First-principles data

- hexagonal ordered RbZnAs₀.₅P₀.₅ (P6̄m2), 1/1 superlattice: r²SCAN polycrystalline transverse sound velocity 2.536 km s⁻¹, elastic Debye temperature θD 277.8 K
- HfIn3 (I4/mmm): TM (remark: doubtful: it includes the strain energy of another functional's geometry) formation energy -0.18 eV/atom
- tetragonal NiAgIn₄ (P4/mbm), 2/2 superlattice: r²SCAN D(E) averaged from about 0.4 eV below to about 0.4 eV above EF 0.416 states/eV per atom
- wurtzite carborundum: r²SCAN Voigt–Reuss–Hill shear modulus 202.4 GPa, Hill-averaged Young's modulus 468.5 GPa, elastic stiffness constant C11 535.6 GPa, elastic stiffness constant C12 106.0 GPa, elastic stiffness constant C13 47.43 GPa, elastic stiffness constant C33 577.3 GPa [experiment: SiC (phase not stated): shear modulus = 168 GPa (298 K), Young's modulus = 450 GPa (bulk form)]
- tetragonal CrFePt₆ (P4/mmm), 1/1 superlattice: rSCAN D(E) averaged from about 0.4 eV below to about 0.4 eV above EF 0.833 states/eV per atom, spin polarization P close to the Fermi level 37.45 %, largest atomic spin magnetic moment 3.663 Bohr magnetons
- hexagonal Pd₃Cd (P6₃/mmc): HSE03 average volume per atom 16.1 Å³ per atom
- InVO4 (Cmcm): PBEsol+U (remark: doubtful) hole effective mass (harmonic mean over directions) 1.401 m_0
- Cu3Ni3Sn2 (P-6m2), 1 + 1 superlattice: SCAN+rVV10 D(E) averaged from about 0.4 eV below to about 0.4 eV above EF 0.514 states/eV per atom
- orthorhombic CsRbCaMgSb₂ (Pmm2), 1/1 superlattice: DD-r2SCANH theoretical band gap 2.15 eV
- cubic calcium metagermanate perovskite: SCAN CBM effective mass 0.22 m_0
- orthorhombic SnPbO₂ (Pmn2₁), 2/2 superlattice: rev-vdW-DF2 average volume per atom 19.1 Å³ per atom
- hexagonal Ti₆HfAl (P6̄m2), 1/1 superlattice: GGA-PBEsol formation energy -0.07 eV/atom